At the HSE06 level, the (100) surface plane of C₁₅H₁₂CoN₆O₃ (P1̄) (top layer N (out of CNH₂), then N, C (out of C₃NH), C, C, 2 C, H, C₂NH (out of C₃NH), C, C, NH, CH₂ (out of CNH₂) and H, from the bulk band edges) shows an ionization energy of 6.10 eV.

At the HSE06 level, the (101) surface plane of GaInCu₂Se₄ (I4̄) (top layer Cu, then Se, from the bulk band edges) shows an ionization energy of 5.60 eV.

At the HSE06 level, the (001) surface plane of Cd₂Mg₂TeSe₃ (C2) (top layer a half layer of Se, then Mg, from the bulk band edges) shows an ionization energy of 6.70 eV.

At the HSE06 level, the (010) surface plane of TaBa₂N₃ (C2/c) (top layer 2 Ba, then 2 N, 2 Ba and 2 N, from the bulk band edges) shows an ionization energy of 2.68 eV.

According to HSE06, the (100) surface of Ga2VMoO6 (C2/c) (ending in Ga over O, from the bulk band edges) has an ionization energy of 5.81 eV.

According to HSE06, the (001) surface plane of InAsS₃ (Pnma) (top layer S, then As, from the bulk band edges) has an ionization energy of 6.60 eV.

According to HSE06, the (010) surface plane of MnP₂O₇ (P2₁/c) (top layer O, then O, from the bulk band edges) has an ionization energy of 9.83 eV.

According to HSE06, the (110) surface plane of CuZn₃O₉P₂ (C2/m) (top layer O, then O, from the bulk band edges) has an ionization energy of 8.18 eV.

According to HSE06, the (001) surface plane of Zr₂Ba₃S₇ (I4/mmm) (top layer S, then Ba, from the bulk band edges) has an ionization energy of 4.74 eV.

According to r2SCAN+rVV10, the (100) surface of Ba2HgS3 (Pnma) (ending in Ba over S, from the bulk band edges) has an ionization energy of 4.79 eV.

According to r2SCAN+rVV10, the (101) surface plane of Ba₈Sb₄H₂O (I4/mmm) (top layer Ba, then Sb, Ba and H, from the bulk band edges) has an ionization energy of 2.61 eV.

As measured, Si (phase not stated) has an ionisation energy of 5.15 eV (single crystal, cleaved surface, high-resistivity range, photoelectric threshold). At the r2SCAN level, the (010) surface of open-framework Si (Si24) (Cmcm) (ending in Si over Si and Si, from the bulk band edges) shows an ionization energy of 4.95 eV.

According to HSE06, the (0001) surface plane of NaBS₂ (R3̄c) (top layer NaBS₂, then NaBS₂, from the bulk band edges) has an ionization energy of 5.87 eV.

At the r2SCAN level, the (011̄2) surface plane of GaBiF₆ (R3̄) (top layer F, then 2 F, from the bulk band edges) shows an ionization energy of 8.70 eV.

At the r2SCAN+U level, the (100) surface plane of V₂La₅O₁₂ (C2) (top layer 2 La, then 4 O, from the bulk band edges) shows an ionization energy of 2.60 eV.

According to r2SCAN, the (101) surface of NdBO3 (Pnma) (ending in 2 O over Nd, from the bulk band edges) (remark: 4f levels left out) has an ionization energy of 5.98 eV.